Computed values

Ga2NAs [P3m1], -1.2% biaxial strain in the (0001) plane / MACE-MPA-0+D3(BJ) (machine-learned potential) / energy relative to the unstrained cell: 1.881 meV/atom / mean in-plane stress, positive in tension: -1.487 GPa
orthorhombic AuAgSn₈ [C222], +1.5% equibiaxial strain in (001), other strain components zero / SevenNet-l3i5 (machine-learned potential) / energy relative to the unstrained cell: 3.766 meV/atom / mean in-plane stress, positive in tension: 1.458 GPa
tetragonal SnGeSe₄ [I4̄], +1.5% equibiaxial strain in (001), other strain components zero / PET-OMat-S+D3(BJ) (machine-learned potential) (remark: doubtful: it relaxed to a cell whose proportions differ from the given one's by over 8%) / energy relative to the unstrained cell: 1.358 meV/atom / mean in-plane stress, positive in tension: 0.506 GPa
tetragonal FeCo₃ [P4/mmm], +2% biaxial strain parallel to (100) / PBE (remark: doubtful) / energy relative to the unstrained cell: 9.471 meV/atom
tetragonal WMoO₆ [P4mm], -1.2% biaxial strain parallel to (001) / PBE (remark: doubtful) / energy relative to the unstrained cell: 4.849 meV/atom
Cr₂I₂ClBr₃, 2D sheet, +0.5% equibiaxial in-plane strain / MACE-MPA-0+D3(BJ) (machine-learned potential) / energy relative to the unstrained cell: 0.315 meV/atom / mean in-plane stress, positive in tension: 0.219 N/m
rhombohedral Ca₂SeTe [R3̄m], -3% biaxial strain parallel to (101̄0) / PET-OMAD-S (machine-learned potential) / energy relative to the unstrained cell: 14.21 meV/atom / mean in-plane stress, positive in tension: -2.800 GPa
orthorhombic Pd₃Ag₃Sn₂ [Pmm2], -1.6% biaxial strain parallel to (100) / PET-MAD-S 1.6 (machine-learned potential) / energy relative to the unstrained cell: 4.537 meV/atom / mean in-plane stress, positive in tension: -2.674 GPa
triclinic HfTiZr₂O₈ [P1̄], -3% biaxial strain parallel to (001) / MACE-MPA-0 (machine-learned potential) / energy relative to the unstrained cell: 23.18 meV/atom / mean in-plane stress, positive in tension: -10.26 GPa
tetragonal Sn₃SeTe₂ [I4/mmm], [001], [100] shear strain component = +5.4% / PET-OMat-S (machine-learned potential) / energy relative to the unstrained cell: 2.686 meV/atom / shear stress: 0.520 GPa
rock-salt CsBr [Fm-3m], -4.5% biaxial strain in the (001) plane / PBEsol+D3(BJ) / energy relative to the unstrained cell: 31.86 meV/atom / mean in-plane stress, positive in tension: -3.009 GPa
NaAgCuF4 [Pc], +4.5% shear strain between [010] and [001] / SevenNet-l3i5 (machine-learned potential) / energy relative to the unstrained cell: 1.077 meV/atom / shear stress: 0.570 GPa